First-principles data

r2SCAN+SOC run on (010) monoclinic TaSiC2 surface (Cm), 8.1 Å thick finished: vacuum work function = 4.01 eV
HSE06 run on LaIrRhAs2 (P4/nmm), (100) surface, 6.5 Å film finished: vacuum work function = 3.91 eV